First-principles data

compound	symmetry	functional	result
Fe9O10	P-1	DFT (HSE06)	bandgap of the HSE06 calculation used as input to G0W0 1.72 eV
LiNO3	P4332	HSE06	theoretical Eg 5.9 eV
CaMg(PO4)F	C2/c	r²SCAN	volume per atom 11 Å^3/atom
CaCo4Nd2Sr	Pm	r²SCAN	volume per atom 26 Å^3/atom